Simulation summary

NbV$_2$S$_6$ [P$\bar{3}$1m, no. 162] by LDA (remark: doubtful: it includes the strain energy of another functional's geometry) => energy of mixing from VS2 and NbS2 in the P-3m1 structure 28.70 meV/atom